When an O atom (bonded to 3 In; 1.79 Å from the defect) at interstitial H (charge +1; as a hydroxyl; nearest metals In at 2.4 Å, In at 2.6 Å, In at 2.7 Å, In at 2.8 Å and In at 3.1 Å) in amorphous mixed oxide of indium, gallium and zinc in the atomic proportions 10:1:1 is calculated with r²SCAN (remark: such values missed their lab check; a learned potential made the glass), the oxygen-17 quadrupolar coupling C_Q is 3.82 MHz and the asymmetry parameter of the nuclear quadrupole interaction is 0.61. When the gas-phase dissociation ScCl2(NMe2)⁻ → ScCl2 + NMe2⁻ is calculated with ωB97M-V//ωB97X-D3(BJ) (remark: not checked against measurements; unsure, as CCSD(T) disagrees), the dissociation energy at 0 K is 4.49 eV. When polar orthorhombic (Pca21) Hf0.5Zr0.5O2 with Sr on 6.25% of the cation sites and W on 6.25% of the cation sites (stress-free, one quasi-random Hf14Zr14Sr2W2O64 cell, uniform polarization reversal with oxygen crossing the cation planes, through Pbcm) is calculated with GGA-PBEsol (remark: the same calculation in r2SCAN+rVV10 missed its lab check; real films switch at far lower fields), the forward-switching intrinsic E_c, from the steepest gradient of the energy–polarization path is 16.8 MV/cm and the homogeneous-switching coercive field from the path's steepest slope, backward is 16.1 MV/cm. When the (Ca_Y–V_O) defect complex in bixbyite Y2O3 (charge 0, spin 1/2, on the Y site with 6 O at a mean 2.28 Å, about C1 symmetry, nucleus: Y with 5 O at 2.22 to 2.30 Å, with the most spin) is calculated with HSE06 (remark: the isotropic part lacks core polarization), the ⁸⁹Y principal hyperfine coupling constant (smallest in magnitude) is -61.9 MHz, the intermediate-magnitude principal value of the ⁸⁹Y hyperfine tensor is -63.1 MHz and the ⁸⁹Y principal hyperfine coupling constant (largest in magnitude) is -82.0 MHz. When the reaction 1/2 O2(g) → O(surface) on C54-TiSi2(001), restructured from the clean surface, after adsorbing 11.5 O per nm² (A = 1.57 nm² per surface cell) is calculated with RPBE//r²SCAN+rVV10 (remark: not checked against measurements; a rebuilt layer, which a real surface needn't reach; r2SCAN+rVV10's magnetism here may be an artefact), the coverage-averaged reaction energy, 0 → this coverage is -3.53 eV and the avg. reaction energy, initial coverage 7.7 nm⁻², final coverage as stated is -3.52 eV. When the band of the O-H stretch of weakly hydrogen-bonded OH bonded to Ga (one mode per cell) at the reacting site before the step O-H* + WF6 → O-WF5* + HF on amorphous InGaZnO4 with 6.9 OH per nm² (1.2 nm² cell) is calculated with rev-vdW-DF2 (remark: such values missed their lab check in r2SCAN+rVV10; one small patch, and a learned potential made the glass), the harmonic frequency ω is 3661 cm-1. When α-phase Ga2O3 (space group R-3c) with 3.12% of the Ga atoms replaced by Ge (1.3×10²¹ cm⁻³) (regularly spaced neutral dopants, constrained to the pristine r2SCAN cell, no SO coupling) is calculated with TASK on r²SCAN geometries (remark: the same calculation in HSE06 missed its lab check), the conductivity effective mass along c (pristine host, rigid-band model, same electron density) is 0.465 m_0 and the in-plane (⊥ c) electron optical mass for the rigid-band host at equal carrier concentration is 0.438 m_0. When the NH2NH adsorbate on Ir(111) precovered with ethylcyclopentadienyl at an areal density of 1.9 nm⁻² (lateral cell area: 1.61 nm²) is calculated with r²SCAN+rVV10//rev-vdW-DF2 (remark: the same calculation in rev-vdW-DF2 missed its lab check on clean surfaces), the formation energy referenced to gas-phase NH3 and H2 is 0.83 eV. We ran GGA-PBEsol on AlTi (space group P4/mmm) (L1₀, constrained uniaxial strain normal to (110), lateral strains zero) (remark: past the first instability in r2SCAN) and found that its true tensile stress at 30% strain is 20.2 GPa, its true tensile stress at 33% strain is 20.1 GPa, its true tensile stress at 36% strain is 20.1 GPa, its true tensile stress at 39% strain is 20.0 GPa, its true tensile stress at 42% strain is 20.0 GPa and its true tensile stress at 45% strain is 19.9 GPa. We ran B2GP-PLYP-D3(BJ)//ωB97X-D3(BJ) on the gas-phase dissociative electron attachment e⁻ + Co(NH2)(iPr-amd) → Co(iPr-amd) + NH2⁻ (iPr-amd: N,N'-diisopropylacetamidinato) (remark: not checked against measurements; spin-contaminated; an electronic state is unsure) and found that its reaction threshold energy from thermochemistry at 0 K is 3.37 eV. We ran BEEF-vdW on rev-vdW-DF2 geometries on an ordered monolayer of the carboxylic acid C12H22O2 (R-COOH → RCOO* + ½ H2, R = undec-10-enyl) on clean Ru(0001) (coverage 5.29 molecules nm⁻², 1 per surface cell) (remark: not checked against measurements) and found that its ΔE_rxn per molecule (vs uncoated surface + gas, negative if favourable) is -1.72 eV and its Φ_bare is 5.23 eV. We ran HISS on N-vacancy defect near the interface between Si2N2O and Si(001) (distance from interface 1 into the Si: 0.2 Å) (remark: one site in one model; the defect moves or rebonds away from this site; the same calculation in HSE06 missed its lab check) and found that its energy of the +1/0 charge transition level above the valence-band maximum of silicon is 0.81 eV. We ran rev-vdW-DF2//r²SCAN+rVV10 on SiMe4 adsorbed on bare MgO(100) (intact molecule, surface coverage 0.71 nm^-2) (remark: not checked against measurements) and found that its binding energy to the surface (negative if bound) is -0.32 eV. When the etch step (*N)SiF3 + Cl(g) → *N• + SiClF3(g) (Cl• breaking the last Si-N back bond, from the Si side; once the site has reacted with 2 HF) on amorphous Si3N4 with 4.3 F and 4.3 NH per nm² (1.16 nm² cell, Si site starting with 1.57, 1.58 and 1.58 Å bonds to F and one 1.67 Å bond to N) is calculated with HSE06-D3(BJ)//r²SCAN+rVV10 (remark: this method missed its lab check on barriers; a higher saddle may lie on the way; its edge-sharing tetrahedra may be unusually reactive; one patch of a glass that a learned potential made; one site of one small amorphous model; semilocal DFT tends to lower or remove radicals' barriers; the product is barely a minimum; the surface is metastable, as it has a lower form), the reverse barrier from the adsorbed products is 0.01 eV. We ran ωB97X-D3(BJ) on gaseous TeMe(NHtBu)⁺ (doublet, cation of: (tert-butylamido)(methyl)tellurium) (remark: the ion is at best metastable) and found that its central atom–ligand distance d(Te–C) is 2.099 angstrom, its R_Te–N is 1.933 angstrom and its θ(C–Te–N) is 95 degrees. We ran r²SCAN+rVV10 on the etch step *AlCl + *OH + HF(g) → *AlCl-F + H2O(g) (HF turning OH into H2O) on chlorinated (0001) face of α-phase Al2O3 with surface densities of 5.1 nm⁻² for terminal Cl and 5.1 nm⁻² for μ-OH (1.37 nm² slab model) and found that its ZPE correction to the reactant adsorption energy is 0.06 eV and its vibrational zero-point energy of the separated products relative to that of the separated reactants is -0.02 eV. We ran harmonic transition-state theory on optB88-vdW//rev-vdW-DF2 on the reaction Al(EtCp)(CH3)* → Al(CH3)* + (EtCp)* on Al/Ru-terminated RuAl(110) (remark: the same calculation in rev-vdW-DF2 missed its lab check on barriers; an adsorbate's ring lies on the surface, and has nearly left its metal) and found that its log₁₀ of the forward rate constant k_f (s⁻¹) at 200 °C is 12.1, its log₁₀ of the forward rate constant k_f (s⁻¹) at 300 °C is 12.2 and its log₁₀ of the forward rate constant k_f (s⁻¹) at 400 °C is 12.3. We ran transition-state theory on rev-vdW-DF2 with r²SCAN+rVV10's prefactor on a single V adatom on monolayer MoSe2 (remark: the same calculation in r2SCAN+rVV10 missed its lab check on barriers; a closer site of lower spin may have been missed) and found that its jump rate per path along the easiest diffusion direction at 25 °C is 470 s⁻¹, its jump rate per path along the easiest diffusion direction at 100 °C is 54000 s⁻¹, its jump rate per path along the easiest diffusion direction at 250 °C is 1.2e+07 s⁻¹ and its jump rate per path along the easiest diffusion direction at 400 °C is 2.5e+08 s⁻¹. When an O vacancy with added 2 H near the interface of SiO2 on relaxed Si0.5Ge0.5(001) (0.0 angstroms inside the SiO2 (amorphous) from interface 1) is calculated with HISS (remark: one site in one model; a metastable level in HSE06; the passivant doesn't stay bonded at the defect; the same calculation in HSE06 missed its lab check), the energy of the +2/+1 transition level relative to the valence-band edge of Si0.5Ge0.5 is 0.19 eV. We ran transition-state theory on r²SCAN+rVV10 on the reaction Zn-O + NH3 → Zn-NH2 + H-O of one molecule with one Zn-O bond in amorphous ZnSnO3 (at one 2.1 Å bond picked as typical, with the attacked Zn bonded to 6 O, and the leaving O to 3 Zn and 1 Sn at angles of 89°, 107° and 148° to the bond) (remark: not checked against measurements; a learned potential made the glass; other bonds change too; the search is unsure in glasses with a metal; includes the molecule's move from another atom, where it may react more easily; no tunnelling or back reaction) and found that its log10 of the first-order rate constant in s⁻¹ at 400 °C for a molecule adjacent to the bond is 9.8 and its log10 of the first-order rate constant in s⁻¹ at 900 °C for a molecule adjacent to the bond is 11.2. When 2D SnGeSe2 (SnS prototype), top Ge+Se, bottom Sn+Se (optimized after seeding polar displacements) is calculated with PBEsol with spin-orbit coupling (remark: not checked against measurements), the E_V − E_vac(top) at 0.80 along Γ→X is -4.557 eV and the E_CBM(0.85 Γ→Y) − E_vac (top side) is -3.784 eV. When a C atom (in C5H13InNO; bonded to 3 H and N; one of 2 alike) of the adsorbed product of the step O-InMe(dmp)* + H2O → O-In(OH)(dmp)* + CH4 (earlier: InMe2(dmp) binds at O-H and loses Me as CH4; dmp = 3-dimethylaminopropyl) on hydroxylated wurtzite ZnO(0001), with 5.6 bridging OH per nm² (coverage 0.92 per nm²) is calculated with r²SCAN+rVV10 (remark: the slab has an unscreened polarization field; the product may have lower forms), the length of the shortest carbon–hydrogen bond is 1.09 angstrom, the C-H bond length (max) is 1.10 angstrom, the carbon–nitrogen bond length is 1.46 angstrom and the z − z(top heavy atom of the adsorbate-free surface) is 2.3 angstrom. We ran LAK on r²SCAN geometries on an In atom (bonded to 5 O; 3.02 Å from the defect) at an O vacancy holding one H (charge +1; as H on metal; the missing O was bonded to 4 Zn; nearest metals Zn at 1.9 Å, Zn at 2.0 Å, Zn at 2.0 Å, Zn at 2.6 Å and In at 3.0 Å) in amorphous oxide of In and Zn in the atomic ratio 1:5 (remark: such values missed their lab check, which had only other elements; a learned potential made the glass) and found that its ¹¹⁵In nuclear quadrupole coupling constant (C_Q) is -270 MHz. When one impact of a neutral 25 eV Ar atom on bare α-quartz SiO2(0001), siloxane-reconstructed (incidence along the surface normal, lateral distance 1.66 Å to an O at the top and 1.59 Å to an O 0.2 Å below the top, slab temperature 0 K, at peak projectile force) is calculated with PBEsol on r²SCAN geometries (remark: not checked against measurements; one trajectory, not a mean), the potential energy referenced to the undisturbed surface and a distant projectile is 7.02 eV. We ran LAK on r²SCAN geometries on an O atom (bonded to 1 Ga and 3 Zn at 1.87 to 2.06 Å) in amorphous In-Ga-Zn oxide (In:Ga:Zn = 1:2:1) (defect-free, quenched sample 7) (remark: such values missed their lab check; a learned potential made the glass) and found that its oxygen-17 quadrupolar coupling C_Q is -2.67 MHz. When InN:Ge (P6₃mc) with [Ge] = 8.9×10²⁰ cm⁻³ (2.78% of In sites) (regularly spaced neutral dopants, constrained to the pristine r2SCAN cell, no SO coupling) is calculated with HSE06 on r²SCAN geometries (remark: not checked against measurements), the free electrons per dopant is 1 and the theoretical bandgap of the undoped material is 0.660 eV. We ran PBE0-D3(BJ)//ωB97X-D3(BJ) on the product complex of the gas-phase abstraction Mo((CH3)3CN)2Cl2 + H → Mo((CH3)3CN)2Cl + HCl (doublet state) (remark: not checked against measurements) and found that its enthalpy change from the free reactants at 298 K is -47.9 kJ/mol. When the reaction CH3CO* → CH2CO* + H* on Pt(111) is calculated with optB88-vdW//rev-vdW-DF2 (remark: not checked against measurements), the reaction energy with each species adsorbed separately is 0.08 eV. When a Zn atom (bonded to 4 O; 2.40 Å from the defect) at interstitial H (charge -1; as a hydroxyl; nearest metals Zn at 2.3 Å, Zn at 2.4 Å, In at 2.4 Å, Zn at 2.5 Å and Ga at 3.3 Å) in amorphous mixed oxide of indium, gallium and zinc in the atomic proportions 2:1:2 is calculated with r²SCAN (remark: not checked against measurements; a learned potential made the glass; it may ionize in a larger cell; metals trap two of the electrons, and in HSE06 such forms are almost never as stable as charge +1; without the cell's charged background, about 0.2 eV higher per unit of positive charge; with the core hole its sign may differ), the initial-state Zn 1s core-level shift (CLS) from the mean Zn binding energy in the defect-free film is 0.01 eV and the initial-state Zn 1s core-level shift (CLS) from the same atom's binding energy in the pristine structure is 0.15 eV. When a regular aluminum–oxygen bond near the interface of Al2SiO5 on GaN(0001) (1.1 Å into the amorphous Al2SiO5 from interface 2, the N face, (000-1), of GaN against Al2SiO5, total charge 0, reaction: Al-O + H2 → Al-H + H-O) is calculated with r²SCAN+rVV10 (remark: one path at one site in one model; the bonds that change differ from those named; not checked against measurements), the forward activation energy is 1.28 eV. We ran harmonic transition-state theory on r²SCAN+rVV10//rev-vdW-DF2 on Si2H6* → SiH3SiH2* + H* on the Ni-terminated (100) surface of δ-Ni2Si (b < a < c setting) with 2.9 CH2CHCH2/nm² preadsorbed (lateral cell area: 1.05 nm²) (remark: the same calculation in rev-vdW-DF2 missed its lab check on clean surfaces' barriers; the layer rearranges into a higher form than its reference, and a lower one may exist; it may split as it lands) and found that its log₁₀ of the forward rate constant k_f (s⁻¹) at 200 °C is 13.0, its log₁₀ of the forward rate constant k_f (s⁻¹) at 300 °C is 13.0 and its log₁₀ of the forward rate constant k_f (s⁻¹) at 400 °C is 13.0. We ran harmonic transition-state theory on optB88-vdW//rev-vdW-DF2 on the surface step NH3* + I* ⟶ NH2* + HI* on NiAl(100) terminated by Al (remark: the same calculation in rev-vdW-DF2 missed its lab check on barriers; no saddle, and the path may rise further) and found that its log10 of the forward rate constant in site⁻¹ s⁻¹ at 200 °C and unit coverages is -5.4, its log10 of the forward rate constant in site⁻¹ s⁻¹ at 300 °C and unit coverages is -2.0, its log10 of the forward rate constant in site⁻¹ s⁻¹ at 400 °C and unit coverages is 0.4 and its log10 of the reverse rate constant in s⁻¹ at 300 °C, per site at unit coverages is 8.9.